molybdenum monocarbide (MoC) (P-6m2), interstitial Na atom (Naᵢ)
functional: r2SCAN meta-GGA
Bader charge of Na: 0.66 e
magnetic moment of Na: 0 μB
relaxation volume: 14.0 Å³
shortest Na-C distance: 1.92 Å
shortest Na-Mo distance: 2.31 Å